First-principles data

At the r2SCAN+rVV10 level, Sr-substituted m-phase Hf$_{0.5}$Zr$_{0.5}$O$_{2}$ (P21/c) with a Sr cation fraction of 3.12% and a compensating O-vacancy fraction of 1.56% (epitaxially strained to the (111) plane of the polar phase at +2% biaxial strain, in its own lowest-energy orientation, single Zr$_{16}$Hf$_{15}$SrO$_{63}$ SQS) (remark: not checked against measurements) shows a shortest edge of the pseudocubic cell of 4.966 Å, a middle edge of the pseudocubic cell of 5.133 Å and a longest edge of the pseudocubic cell of 5.329 Å.

According to r2SCAN on HSE06 geometries, the point defect $\mathrm{C_{i}}$ in zinc-blende Si$_{0.5}$Ge$_{0.5}$ in F-43m, No. 216 (an ordered alloy, charge -1, spin 1/2, about Cs symmetry, nucleus: C with 2 Si at 1.78 Å and 1 Ge at 1.88 Å, part of the defect, 1.88 Å from the atom with the most spin) has a net spin on the atom (in its Voronoi cell) of 0.020 electrons.

According to HSE06, N_O in a-InGaZnO$_{4}$ (cooling rate 3 K/ps) (O site, d(Ga–O) = 1.89, 1.89, 1.92 Å in the defect-free cell, E$_{F}$ = E$_{CBM}$, chemical potentials from ½N$_{2}$ and ½O$_{2}$) (remark: a learned potential made the glass; not checked against measurements, and a related check on crystals missed; a single hole may be bound too weakly; one site in one model; includes a lasting rearrangement of the glass) has a formation energy (charge 0) of 4.61 eV.

At the r2SCAN+rVV10//rev-vdW-DF2 level, solid Ga2(mmp)2(Me)4 (molecular crystal, space group P21/c, 2 formula units per primitive cell, hypothetical packing copied from the In analogue) (remark: the same calculation in rev-vdW-DF2 missed its lab check on differences between like compounds; melting and decomposition are ignored) shows a log10 of the vapor pressure in Pa (25 °C) of -3.3, a log10 of the vapor pressure in Pa (50 °C) of -1.6, a log10 of the vapor pressure in Pa (100 °C) of 0.9, a log10 of the vapor pressure in Pa (150 °C) of 2.9 and a sublimation temperature at a vapor pressure of 1 Torr of 402 K.

According to ωB97M-V//ωB97X-D3(BJ), gaseous ScOBr (name: bromooxoscandium) has a Br 4p share of the orbital emptied by vertical ionization of 66 %, a O 2p share of the orbital emptied by vertical ionization of 30 % and a root-mean-square radius of the orbital emptied by vertical ionization of 2.1 Å.

According to CCSD(T)//ωB97X-D3(BJ), the reaction ZrF$_{4}$(g) + SiH$_{3}$N(CH$_{3}$)$_{2}$(g) → Zr(N(CH$_{3}$)$_{2}$)F$_{3}$(g) + SiH$_{3}$F(g) (ligand exchange) (remark: not checked against measurements) has a reaction enthalpy at 298 K of 15.1 kJ/mol.

At the transition-state theory on optB88-vdW//r2SCAN+rVV10 level, the reaction MoCl5 → MoCl4* + Cl* at a full inhibitor layer of HCOOH (bound by HCOOH → CHO2* + ½ H2; 7.2 per nm²) on bare Mo(110) (1.54 nm² cell, gas at 10 Pa) (remark: not checked against measurements; each molecule is taken to wait as the bound ion; the adsorbed precursor is ionized, so this holds only at about one per cell; the inhibitors move aside, over an unknown barrier; the product can fall back, so it assumes a further step that takes 1 s; with estimated vibrations) shows a log10 of the net rate per site in s⁻¹, ignoring competing reactions (250 °C) of -22.6, a log10 of the net rate per site in s⁻¹, ignoring competing reactions (400 °C) of -19.6 and a log10 of the net rate per site in s⁻¹, ignoring competing reactions (550 °C) of -18.6.

According to rev-vdW-DF2, the sublimation Al2(C4H10NO)2(Me)4(s) → Al2(C4H10NO)2(Me)4(g) (C4H10NO has SMILES CNCCC[O-]) (molecular solid, P21/c, 2 f.u. per primitive cell) (remark: this method missed its lab check on differences between like compounds; this functional's sublimation energies depend on the pseudopotentials) has a static sublimation energy (no vibrations) of 138.2 kJ/mol, a sublimation enthalpy at 298 K of 132.5 kJ/mol, an energy to separate the crystal into unrelaxed molecules of 146.4 kJ/mol and an energy change of a free molecule on relaxing from its shape in the crystal of -8.2 kJ/mol.